Crystal & Case & Theory & Remark & Energy of the highest occupied electronic state in the slab's upper half, with the vacuum level at zero [eV] & Conduction band edge of the slab's upper half on the absolute (vacuum) scale [eV] \\
\hline
fluorinated rutile GeO2(110), with 5.6 terminal F and 5.6 bridging F per nm², after replacing 0.9 O per nm² by 2 F each & 1.07 nm² cell & HSE06//r2SCAN+rVV10 & a rebuilt layer, which a real surface needn't reach; sensitive to the slab's thickness & -10.39 & -6.45 \\